Crystal & Symmetry & System & Theory & Remark & Result \\
\hline
amorphous HfO2 with 6.7 OH per nm² & - & reaction nPrCOOH → C4H7O2* + H* (by O-H scission; nPrCOOH = butanoic acid), 1.19 nm² cell, gas at 10 Pa & transition-state theory on HSE06-D3(BJ)//r²SCAN+rVV10 & r2SCAN+rVV10 missed its lab check on sticking probabilities; no saddle was found; one patch of a glass that a learned potential made; other bonds change too; the product can fall back, so it assumes a further step that takes 1 s & log10 of the net rate per site in s⁻¹, ignoring competing reactions (150 °C) 4.2; log10 of the net rate per site in s⁻¹, ignoring competing reactions (250 °C) 1.0; log10 of the net rate per site in s⁻¹, ignoring competing reactions (350 °C) -1.4; log10 of the net rate per site in s⁻¹, ignoring competing reactions (450 °C) -3.2 \\
H transfer from adsorbed C2H4 to the Si/Ti-terminated C54-TiSi2(131) surface (unit cell with a < b < c) to give CH2CH* and H* & - & - & harmonic transition-state theory on RPBE//rev-vdW-DF2 & the barrier may be too low, as DFT didn't follow the whole path & log10 of the forward rate constant in s⁻¹ (200 °C) 4.7; log10 of the forward rate constant in s⁻¹ (300 °C) 6.3; log10 of the forward rate constant in s⁻¹ (400 °C) 7.4; log10 of the backward rate constant in s⁻¹ (300 °C, per site at unit coverages) 6.0; log10 of the reaction probability per collision from the gas (300 °C) -5.8 \\
the gas-phase dissociative ionization e⁻ + Ge(OEt)2 → Ge(OEt)⁺ + OEt + 2 e⁻ & - & - & ωB97M-V//ωB97X-D3(BJ) & not checked against measurements; a structure keeps a stray imaginary mode & thermochemical threshold energy at 0 K 10.20 eV \\
interstitial Mo atom in organosilicate glass (SiCOH) with a single methyl group per Si & - & q = +2, average of the lowest-energy sites of the cells & r²SCAN & the glass is a bond-switching model & Bader charge of Mo 1.47 e; net spin moment 4 μB \\
electron-induced cleavage of a free InH3(CO) molecule into neutral InH3, the CO⁺ fragment ion and 2 outgoing electrons & - & - & r²SCAN-D4//ωB97X-D3(BJ) & not checked against measurements & thermochemical threshold energy at 0 K 14.11 eV \\
β-Si3N4(0001) with 6.0 OH and 6.0 NH per nm² & - & etch step (*N)2(*NH)Si(OH) + HCl(g) → (*N)2(*NH)SiCl + H2O(g) (HCl replacing OH), 1.50 nm² cell & HSE06-D3(BJ)//r²SCAN+rVV10 with a CCSD(T) cluster correction & r2SCAN+rVV10 missed its lab check on barriers; a lower path may exist; the surface is metastable, as it has a lower form & activation barrier (from the adsorbed state) 1.98 eV; transition-state energy (relative to the separated reactants) 1.71 eV; reverse barrier (from the adsorbed products) 1.80 eV \\
gaseous P2H4 & - & name: diphosphane & B2GP-PLYP-D3(BJ)//ωB97X-D3(BJ) & - & vertical ionization energy 9.66 eV \\
gas-phase dissociation GeMeCl2 → GeCl2 + CH3 & - & - & PBE0-D3(BJ)//ωB97X-D3(BJ) & not checked against measurements & bond dissociation energy at 0 K 1.31 eV \\
monoclinic ZrO2 & P21/c & vacancy of O next to a vacancy of O, charge +1, spin 1/2, on the O site with 4 Zr at a mean 2.21 Å and the O site with 3 Zr at a mean 2.09 Å, about C1 symmetry, nucleus: Zr with 5 O at 2.03 to 2.23 Å, 3.47 Å from the atom with the most spin & DD-PBE0 on HSE06 geometries & not checked against measurements & quadrupole coupling eQVzz/h of ⁹¹Zr -47.4 MHz \\
a 3-atom Pd cluster on bare TiN(111), ending in Ti & - & lowest form found, unreacted with the surface & r²SCAN+rVV10 & this method missed its lab check; the program warned about an electronic state; the slab's magnetism may be an artefact & binding energy per atom against isolated adatoms (positive if bound) 0.12 eV; energy to detach one atom as an isolated adatom 0.26 eV; binding energy per atom against free atoms (positive if bound) 5.13 eV \\
a-In-Zn-O (cation ratio In:Zn = 1:1) & - & O atom (bonded to 2 In and 2 Zn; 3.44 Å from the defect) at interstitial H (charge -1; as H on metal; nearest metals In at 1.8 Å, Zn at 2.3 Å, Zn at 2.6 Å, Zn at 2.7 Å and In at 3.2 Å) & r²SCAN & such values missed their lab check; a learned potential made the glass; usually not the lowest form at this charge & quadrupole coupling C_Q of ¹⁷O 2.86 MHz; field-gradient asymmetry η 0.46 \\
gas-phase reaction ZnCl(OEt) → ZnHCl + MeCHO & - & - & ωB97M-V//PBE0-D3(BJ) & not checked against measurements & activation enthalpy at 298 K (one step) 140.7 kJ/mol; Gibbs energy of activation at 298 K and 1 bar (one step) 143 kJ/mol; Gibbs energy of activation at 500 K and 1 bar (one step) 144 kJ/mol; Gibbs energy of activation at 700 K and 1 bar (one step) 145 kJ/mol \\